HSE gives La₅LuF₁₈ (space group P1, no. 1) a calculated band gap E_g of 9.77 eV. r²SCAN predicts that CuPaCl6 (space group R3) has a V/N of 27.0 A^3/atom. r2SCAN+rVV10 predicts that YBr₃(ClO₂)₂ (space group P2/c, no. 13) has an E_form of -0.82 eV atom⁻¹. r2SCAN+rVV10 gives ZnIr2Te4 (space group Fd-3m) a K_0 of 86 GPa, a G-modulus of 40 GPa and a Young's modulus of elasticity of 103 GPa.